amorphous Si3N4 with 4.3 NH2 and 4.3 NH per 100 Å² of surface, reaction Ru(tmm)(CO)3 → Ru(tmm)(CO)2* + CO (Ru(tmm)(CO)3 = tricarbonyl(trimethylenemethane)ruthenium) at a full inhibitor layer of benzenethiol (bound by PhSH + NH2* → C6H5S* + NH3; 3.4 per nm²), less one molecule per cell,, 1.16 nm² cell / r²SCAN+rVV10 (remark: an unconfirmed saddle; one patch of a glass that a learned potential made; the slab has a lower form) / interatomic distance between the reacting ruthenium and nitrogen atoms at the transition state: 2.87 Å / interatomic distance between the reacting ruthenium and carbon atoms at the transition state: 2.53 Å
methylated a-SiO2 representing SiOCH, with surface densities of 2.8 nm⁻² for Si-CH3 and 1.4 nm⁻² for OH, reaction [C4H12NSi]* + Ru(dmbd)(CO)3 → [C4H12NSi]Ru(dmbd)(CO)2* + CO (Ru(dmbd)(CO)3 = tricarbonyl(2,3-dimethylbutadiene)ruthenium) at a full inhibitor layer of bis(dimethylamino)dimethylsilane (bound by SiMe2(NMe2)2 + H* → SiC4H12N* + C2H7N; 0.7 per nm²), 1.45 nm² cell / r²SCAN+rVV10 (remark: an unconfirmed saddle; one patch of a glass that a learned potential made; the slab may have a lower form) / interatomic distance between the reacting ruthenium and nitrogen atoms at the transition state: 2.83 Å / interatomic distance between the reacting ruthenium and carbon atoms at the transition state: 2.49 Å